DFT results

Formula  Symmetry  Case  Method  Remark  Length of the most stretched Al–Al bond at 6% compressive strain [Å]  Length of the most stretched Al–Al bond at 7% compressive strain [Å]  Length of the most stretched Al–Al bond at 7.5% compressive strain [Å]  Length of the most stretched Al–Al bond at 8% compressive strain [Å]
cubic PtAl2  Fm-3m, #225  fluorite, under uniaxial compressive stress in the [110] direction  r²SCAN  past the first instability in r2SCAN  3.224  3.278  3.306  3.334